We ran r2SCAN on LaAuO2 (R-3m) and found that its cell volume per atom is 19 Å^3/atom. We ran HISS on NiO2F2 (P-1) (ε_[010] = +2.4%, uniaxial) and found that its theoretical smallest valence-to-conduction band gap at the same k-point is 2.696 eV.